| compound | system | method | remark | IE_v [eV] | adiabatic IP [eV] |
|---|---|---|---|---|---|
| gaseous GeH2MeCl | name: chloro(methyl)germane | B2GP-PLYP-D3(BJ)//ωB97X-D3(BJ) | not checked against measurements | 10.86 | 10.18 |